Computed values

With r2SCAN meta-GGA, we obtain for the (100) face of Cr5Co [Cmmm] (5.9 Å film) (remark: doubtful) a WF of 4.78 eV.
Calculations on the (010) surface of Sn5BiSe6 [C2/m] (18.6 Å film) with r2SCAN meta-GGA yield a WF of 3.82 eV.
With DFT (PBEsol), we obtain for the (100) surface of NiAu4 [I4/m] (9.5 Å film) a WF of 5.13 eV.
Calculations on the (001) face of BaAg4As2 [P42/mnm] (10.7 Å film) with r²SCAN+SOC yield a WF of 3.89 eV.